Computed values

1. the reaction CHCHCHC* → CHCHCC* + H* on Al/Ir-terminated IrAl(110): rev-vdW-DF2 (remark: not checked against measurements) reaction energy (each species adsorbed separately) 0.03 eV
2. amorphous Ga-Zn oxide (Ga:Zn = 1:5), O atom (neighbours Zn at 1.83 Å (which has 3 O), Zn at 1.93 Å (4 O), Zn at 1.94 Å (4 O); 3.13 Å from the defect) at an O vacancy (charge +1; the missing O was bonded to 1 Ga and 3 Zn; nearest metals Ga at 1.7 Å, Zn at 1.9 Å, Zn at 2.5 Å, Zn at 2.7 Å and Ga at 3.2 Å): DFT (r2SCAN) (remark: a learned potential made the glass; this form is never the stable one in HSE06) net s spin on the atom (in its PAW sphere) 0.005 electrons, net p spin on the atom (in its PAW sphere) 0.077 electrons
3. gas-phase dissociative electron attachment e⁻ + MeCN → CN⁻ + CH3, parent molecule: acetonitrile: CCSD(T)//ωB97X-D3(BJ) (remark: not checked against measurements) thermochemical threshold energy at 0 K 1.35 eV
4. surface reaction Co(PF$_3$)$_4$_ads → Co(PF$_3$)$_3$_ads + PF$_3$_ads on CoSi$_2$(111), Si termination: r2SCAN+rVV10//rev-vdW-DF2 (remark: the same calculation in rev-vdW-DF2 missed its lab check; the surface itself rearranges; the saddle is mainly another motion than the bond's breaking) activation barrier from the adsorbed reactant 0.08 eV
5. C (Fd$\bar{3}$m), As interstitial ($\mathrm{As_{i}}$), charge +2, 1 unpaired electron, no free-carrier scattering, 1e20 defects/cm³: PBEsol (partly with r2SCAN force constants) + T-matrix and Boltzmann transport (remark: the same calculation in r2SCAN missed its lab check on dopants that give free carriers; leaves out scattering by the defect's spin or reorientation; from a small supercell, whose images affect the defect strongly) reduction of the lattice thermal conductivity at 300 K 83 %, added thermal resistivity at 300 K 2.1 m K/kW
6. production of OH⁻ plus WF$_5$ by dissociative attachment of a free electron to vapor-phase WF$_5$(OH): B2GP-PLYP-D3(BJ)//ωB97X-D3(BJ) (remark: not checked against measurements) thermochemical threshold energy at 0 K 2.45 eV
7. an isolated pair of neutral S and Ni atoms, lowest electronic state found, head-on collision, by centre-of-mass energy: scalar-relativistic CCSD(T) (remark: not checked against measurements) distance of closest approach (at 1 eV) 1.509 Å, distance of closest approach (at 3 eV) 1.446 Å, distance of closest approach (at 10 eV) 1.308 Å, distance of closest approach (at 30 eV) 1.116 Å, distance of closest approach (at 100 eV) 0.877 Å, distance of closest approach (at 1000 eV) 0.4742 Å
8. NiAl (Pm$\bar{3}$m), isolated 0.2 nm thick (110) slab, 1 atomic layer, 300 K, current along [1-10]: DFT (r2SCAN) (remark: not checked against measurements) ballistic conductance per width (Fermi level shifted by -0.2 eV) 3.49 G₀/nm, ballistic conductance per width (Fermi level shifted by -0.1 eV) 4.14 G₀/nm, ballistic conductance per width (Fermi level shifted by +0.1 eV) 4.29 G₀/nm, ballistic conductance per width (Fermi level shifted by +0.2 eV) 4.43 G₀/nm
9. gas-phase reaction Zr(NMe2)4 + NH3 → Zr(NH2)(NMe2)3 + HNMe2: ωB97M(2)//PBE0-D3(BJ) (remark: not checked against measurements; the barrier from the reactants' complex may be much higher) activation enthalpy at 298 K (one step, from separated reactants) 10.9 kJ/mol
10. amorphous In-Ga oxide (In:Ga = 1:5), O atom (neighbours Ga at 1.84 Å (which has 4 O), Ga at 1.93 Å (6 O), Ga at 1.93 Å (5 O); 3.26 Å from the defect) at an O vacancy (charge 0; the missing O was bonded to 1 In and 3 Ga; nearest metals Ga at 1.3 Å, In at 2.2 Å, Ga at 2.4 Å, Ga at 3.0 Å and In at 3.5 Å): LAK on r2SCAN geometries (remark: such values missed their lab check; a learned potential made the glass; the sign means little, as η is near 1) quadrupole coupling C_Q of ¹⁷O -4.25 MHz, field-gradient asymmetry η 0.92
11. reaction Ti(CH3)Cl3* + Si* → Ti(CH3)Cl2* + SiCl* on Si-terminated C54-TiSi2(111): optB88-vdW//rev-vdW-DF2 (remark: the same calculation in rev-vdW-DF2 missed its lab check; the surface itself rearranges; the barrier may be too low, as DFT didn't follow the whole path) activation barrier from the separately adsorbed reactants 0.58 eV
12. isolated neutral Se–Pb atom pair, lowest electronic state found, classical scattering by the repulsive part of the potential, by centre-of-mass energy: scalar-relativistic Hartree-Fock (remark: not checked against measurements) momentum-transfer cross section (at 100 eV) 5.23 Å², momentum-transfer cross section (at 300 eV) 3.37 Å², momentum-transfer cross section (at 1000 eV) 1.92 Å², momentum-transfer cross section (at 3000 eV) 1.05 Å²
13. gas-phase reaction HCl + Si(NH2)(OSiH3)3 → NH3 + SiCl(OSiH3)3, second reactant: a molecular model of an amino group on oxide; surface modeled: silicon oxynitride: transition-state theory with Eckart tunneling on PW6B95-D3(BJ)//ωB97X-D3(BJ) (remark: not checked against measurements; overstated, as the saddle lies below the reactants) log10 of the rate constant in cm³ molecule⁻¹ s⁻¹ (100 °C, high-pressure limit) -15.4, log10 of the rate constant in cm³ molecule⁻¹ s⁻¹ (200 °C, high-pressure limit) -15.3, log10 of the rate constant in cm³ molecule⁻¹ s⁻¹ (300 °C, high-pressure limit) -15.1, log10 of the rate constant in cm³ molecule⁻¹ s⁻¹ (400 °C, high-pressure limit) -15.0
14. Al substituting for Cu at the non-ground-state (metastable) Σ5 (310)[001] symmetric tilt boundary in θ-CuAl$_2$, one antisite atom per 0.91 nm²: DFT (r2SCAN) (remark: not checked against measurements) Rice-Wang change in the work of separation per antisite atom (negative if embrittling) (antisite atom at its most stable site on either fracture surface) -0.75 eV, change in the work of separation per area (antisite atom at its most stable site on either fracture surface) -0.13 J/m², free-surface segregation energy from a substitutional site in bulk CuAl2 (negative if bound) (antisite atom at its most stable site on either fracture surface) -1.01 eV
15. gas-phase reaction TeI2 + NH3 → TeI(NH2) + HI: transition-state theory on ωB97M(2)//ωB97M-V (remark: not checked against measurements; the saddle lies below the separated products; the barrier from the reactants' complex may be much higher) log10 of the rate per molecule in s⁻¹ under 100 Pa of the co-reactant (200 °C) -5.9, log10 of the rate per molecule in s⁻¹ under 100 Pa of the co-reactant (300 °C) -4.5, log10 of the rate per molecule in s⁻¹ under 100 Pa of the co-reactant (400 °C) -3.5
16. YF$_3$ surface with (010) orientation, reaction YCl2* + F* + HCl(g) → YCl3* + HF(g) at a top Y atom (originally bonded to 8 F), 1.66 nm² cell: r2SCAN+rVV10 (remark: not checked against measurements) reaction energy of the ligand's uptake 0.15 eV
17. Ru(Me-amd)2(CO)2 adsorbed on Ru(0001) precovered with 12.6 Si per nm², 1.59 nm² cell, Me-amd: N,N'-dimethylacetamidinate: rev-vdW-DF2 (remark: the surface itself rearranges; an adsorbed state may be short-lived; the layer has a lower arrangement that the search missed; the search may have missed a lower arrangement of the layer) longest Ru-N bond length within the adsorbate 2.15 Å, longest C-N bond length within the adsorbate 1.44 Å, C-C bond length within the adsorbate 1.50 Å, Ru-C bond length within the adsorbate 1.86 Å, C-O bond length within the adsorbate 1.16 Å
18. Cl-covered Si(001)-2×1, reaction GeCl2(g) + Cl* → GeCl3* (insertion in a surface bond) at a surface Si atom, 2.36 nm² cell: rev-vdW-DF2//r2SCAN+rVV10 (remark: not checked against measurements) adsorption energy before reaction (negative if bound) -0.31 eV, reaction energy (from the separated reactants to the product) -0.10 eV
19. Hf-substituted InGaZnO$_4$ (R3m, 25% of the Ga sublattice, 3.1×10²¹ cm⁻³), crystal with Ga and Zn in separate layers, periodic array of neutral dopants, at the undoped r2SCAN lattice, no spin-orbit coupling: LAK on r2SCAN geometries (remark: the same calculation in HSE06 missed its lab check) calculated change in the band gap (undoped host with as many electrons in jellium) 0.034 eV, rise of the absorption edge (undoped host with as many electrons in jellium) 2.003 eV, optical effective mass (undoped host with as many electrons in jellium) 0.644 m_e, unscreened plasma energy (undoped host with as many electrons in jellium) 2.56 eV
20. gas-phase ligand exchange between TaCl$_5$ and Si$_2$H$_6$ to form TaHCl$_4$ and SiH$_3$SiH$_2$Cl: PBE0-D3(BJ)//ωB97X-D3(BJ) (remark: not checked against measurements) activation enthalpy at 298 K (from separated reactants, singlet path) 67.0 kJ/mol
21. amorphous In-Ga-Zn-O (In:Ga:Zn = 1:2:1), O atom (bonded to 1 In, 1 Ga and 2 Zn; 3.39 Å from the defect) at an O vacancy holding two H (charge 0; as two H on metals; the missing O was bonded to 1 In, 2 Ga and 1 Zn; nearest metals Zn at 1.9 Å, Ga at 2.0 Å, In at 2.2 Å, Ga at 3.0 Å and Ga at 3.2 Å): LAK on r2SCAN geometries (remark: such values missed their lab check; a learned potential made the glass; includes a lasting rearrangement of the glass) quadrupole coupling C_Q of ¹⁷O 3.27 MHz
22. initially bare TiN(100), after replacing 5.6 N per nm² by 3 Cl each, 0.71 nm² cell: r2SCAN+rVV10 (remark: a rebuilt layer, which a real surface needn't reach) number of broken back bonds in the cell 4
23. the gas-phase dissociative ionization e⁻ + TiCl3(NC4H8) → TiCl2(NC4H8)⁺ + Cl + 2 e⁻, ligand: pyrrolidino: r2SCAN-D4//ωB97X-D3(BJ) (remark: not checked against measurements) thermochemical threshold energy at 0 K 11.59 eV
24. hydroxylated wurtzite ZnO(0001) (5.6 bridging OH/nm²), surface O atom (bonded to H and Zn, and to Zn of the adsorbate; donating an H bond to O; 0.5 Å above the adsorbate-free surface's top heavy atom) beside the adsorbed product of the step O-ZnEt* + H2O → O-Zn(OH)* + C2H6 (earlier: ZnEt2 binds at O-H and loses Et as C2H6), coverage 0.92 per nm²: r2SCAN on r2SCAN+rVV10 geometries (remark: the slab has an unscreened polarization field; the product may have lower forms) Bader charge of O (ground state) -1.31 e, Bader charge of O (with the core hole, counting its charge) -0.86 e
25. second transition state in the aqueous cleavage of the Al-N bond of [Al(OH)3-NH2]⁻ (a cluster model of AlN in an alkali) by F⁻, 3 further explicit waters, etchant at 1 mol/L, a path on which the metal first binds the new group; at this point: Al-N breaks: B3LYP-D4/C-PCM (remark: continuum solvation is poor at so high a charge) Al-N distance (bond to the leaving group) 2.780 Å, magnitude of the imaginary frequency 109 cm-1
26. amorphous Al$_2$O$_3$ with 7.2 OH/nm², reaction O-H* + Hf(NMe2)4 → O-Hf(NMe2)3* + HNMe2 (Hf(NMe2)4 = tetrakis(dimethylamido)hafnium) at a full inhibitor layer of acetic acid (bound by AcOH + OH* → C2H3O2* + H2O; 5.4 per nm²), 1.11 nm² cell: r2SCAN+rVV10 (remark: one patch of a glass that a learned potential made; the reference layer relaxed to a lower form; the slab has a lower form) Bader charge of the reacting O atom at the transition state -1.54 e, Bader charge of the reacting H atom at the transition state 0.55 e, Bader charge of the reacting Hf atom at the transition state 2.49 e, Bader charge of the reacting N atom at the transition state -1.21 e
27. isolated neutral Ga–Ga diatomic system, lowest electronic state found, classical scattering by the repulsive part of the potential, by centre-of-mass energy: scalar-relativistic PBE0 (remark: not checked against measurements) momentum-transfer cross section (at 100 eV) 3.66 Å², momentum-transfer cross section (at 300 eV) 2.33 Å², momentum-transfer cross section (at 1000 eV) 1.27 Å², momentum-transfer cross section (at 3000 eV) 0.646 Å²
28. gaseous Ta(NtBu)F, name: (tert-butylimido)fluorotantalum: ωB97X-D3(BJ) Hirshfeld charge on the Ta atom 0.45 e, Hirshfeld charge on the tert-butylimido ligand -0.21 e, Hirshfeld charge on the F atom -0.24 e
29. cell of 16 MgO formula units in the NaCl structure with 2 Ca substituting for Mg, one quasi-random cell, stress-free, space group Fmmm, pseudocubic axes a ≤ b ≤ c: r2SCAN+rVV10 (remark: this method missed its lab check) soft-mode frequency along a 321 cm-1, soft-mode frequency along b 321 cm-1, soft-mode frequency along c 263 cm-1, soft-mode share of the ionic permittivity along a 0.14, soft-mode share of the ionic permittivity along b 0.14, soft-mode share of the ionic permittivity along c 0.13
30. ZnInGaO$_4$ (R3m), P incorporated on the Ga sublattice ($\mathrm{P_{Ga}}$), ordered model, charge +2, no free-carrier scattering, averaged over directions: r2SCAN + T-matrix and Boltzmann transport (remark: this method missed its lab check on dopants that give free carriers; the defect's scattering is probably a little low; the real, disordered material conducts heat much less well) threshold defect concentration (lowering the lattice thermal conductivity at 300 K by 10%) 6e+19 cm⁻³
31. amorphous SiO$_2$ with 4.1 OH/nm², reaction C3H9Si* + NH3 → C3H11NSi + H* at a full inhibitor layer of (dimethylamino)trimethylsilane (bound by SiMe3(NMe2) + H* → SiC3H9* + C2H7N; 2.8 per nm²), 1.45 nm² cell: optB88-vdW//r2SCAN+rVV10 (remark: r2SCAN+rVV10 missed its lab check on layers' densities and losses; one patch of a glass that a learned potential made; the slab has a lower form) activation barrier (from the adsorbed state) 1.28 eV, transition-state energy (relative to the separated reactants) 0.89 eV, reaction energy (from the separated reactants to the adsorbed products) 0.25 eV, reaction energy (from the separated reactants to the separated products) 1.29 eV, desorption energy of the gaseous product 1.04 eV
32. isolated neutral S–Ge atom pair, lowest electronic state found, head-on collision, by centre-of-mass energy: scalar-relativistic PBE0 (remark: not checked against measurements) distance of closest approach (at 1 eV) 1.539 Å, distance of closest approach (at 3 eV) 1.495 Å, distance of closest approach (at 10 eV) 1.383 Å, distance of closest approach (at 30 eV) 1.206 Å, distance of closest approach (at 100 eV) 0.943 Å, distance of closest approach (at 300 eV) 0.710 Å